DFT results

Ta2NbMo3C3 (P3m1); r²SCAN; cell parameter a: 3.096 Å; c lattice constant: 14.27 Å; crystallographic density Dx: 10.92 g cm⁻³; average distance from each atom to its closest neighbor: 2.142 Å
NbW4Mo (C2/m), +3% uniaxial strain along [010]; HSE06; volume per atom: 16.2 Å³ per atom
rhombohedral GaAl4Sb3As2 (#160); MACE-MPA-0 (machine-learned potential); K0: 56 GPa
BaMgAlSn2 (I-4m2); PBEsol; density of states within about 0.2 eV of the Fermi energy: 0.398 states/eV per atom; polycrystalline shear modulus in the Voigt-Reuss-Hill approximation: 15.69 GPa; VRH Young's modulus: 41.99 GPa; single-crystal elastic constant C11: 64.60 GPa; single-crystal elastic constant C12: 31.48 GPa; single-crystal elastic constant C13: 34.97 GPa
trigonal Mg2HgZn5Se8 (#156), -1.5% uniaxial strain along [11-20]; r²SCAN; strain energy: 1.130 meV atom⁻¹; applied uniaxial stress (σ > 0 for tension): -0.994 GPa
monoclinic HgZn2Se3 (#9); Stillinger-Weber (force field); volume per atom: 24.4 Å³ per atom
Na2PbHgCl6 (R3); vdW-DF2; volume per atom: 28.4 Å³ per atom
trigonal GaAlSeS (#156), -3% biaxial strain in the (0001) plane; PET-OMAD-S+D3(BJ) (machine-learned potential); strain energy: 16.22 meV atom⁻¹; average of the two in-plane principal stresses (tension taken as positive): -4.231 GPa
tetragonal Mg2SnSiN4 (#121), at 4 GPa; PBEsol (remark: without LO-TO splitting); highest-frequency Γ mode without LO–TO splitting: 797 cm-1
rhombohedral KLaIn2I6 (#146); PBEsol+D3(BJ); directional harmonic mean hole mass ⟨1/mh*⟩⁻¹: 0.889 m_e
zinc-blende InSb (F-43m), +1% uniaxial strain along [110]; HISS; calculated lowest direct bandgap: 0.680 eV; strain energy: 0.805 meV atom⁻¹; applied uniaxial stress (σ > 0 for tension): 0.765 GPa; vs experimental value: unstrained InSb (cubic, F-43m): band gap = 0.18 eV (300 K)
tetragonal HfIn2 (#123); r²SCAN; c-axis ρe-ph at room temperature: 24.48 μΩ cm; electron-phonon coupling parameter: 0.390; electron mean free path at room temperature: 7.210 nm
tetragonal tetrapalladium sulfide (Pd4S) (#114), +2% uniaxial strain along [110]; SevenNet-l3i5 (machine-learned potential); strain energy: 1.802 meV atom⁻¹; applied uniaxial stress (σ > 0 for tension): 1.919 GPa
rhombohedral BiRhF6 (#148); PBEsol (remark: doubtful); cell parameter a: 5.263 Å
Ca3SSe2 (P-3m1); r²SCAN (remark: without LO-TO splitting); highest-frequency Γ mode without LO–TO splitting: 290 cm-1
tetragonal HfRuGa5 (#123); WC; calculated band gap: 0.00 eV
rhombohedral B2Al5As4Sb3 (#160); PBEsol; lowest Γ-point phonon frequency excluding acoustic modes (imaginary reported as negative): 34.65 cm-1
monoclinic tellurium disulfide (TeS2) (#5), at 1 GPa; r²SCAN+rVV10; volume per atom: 25.5 Å³ per atom
rhombohedral Na4SrP2 (#166); HSE06; calculated band gap: 1.49 eV
monoclinic LuInF4 (#15); PBEsol (remark: without LO-TO splitting); highest-frequency Γ mode without LO–TO splitting: 544 cm-1
In2O3 (Pbcn), +3% biaxial strain in the (010) plane, other dimensions held; r²SCAN; calculated lowest direct bandgap: 1.264 eV; vs experimental value: unstrained In2O3 (cubic, Ia-3): band gap = 2.8 eV
Y2TeSe (R3m), +1.5% uniaxial strain along [11-20]; PBEsol; volume per atom: 25.6 Å³ per atom
chalcostibite copper antimony disulphide, +1% uniaxial strain along [001], other dimensions held; r²SCAN+rVV10; strain energy: 0.498 meV atom⁻¹; applied uniaxial stress (σ > 0 for tension): 0.761 GPa
monoclinic SnTeS4 (#10); optB88-vdW; E_f: -0.26 eV atom⁻¹